Computed values

* clean Cu(100) surface, surface Cu atom (bonded to 8 Cu, and to Si of the adsorbate; level with the adsorbate-free surface's top heavy atom) beside reacted SiH2I2 (split into SiH2 (on Cu) and 2 × I (on Cu)), adsorbed at an areal density of 0.99/nm²: PBEsol ΔSCF on r²SCAN+rVV10 geometries (remark: its lab check passed, but had no case like this; other products may be lower) Cu 2p3/2 binding energy (referenced to the Fermi level, calibrated to one measured line) 932.85 eV, Cu 2p3/2 CLS relative to the substrate component 0.04 eV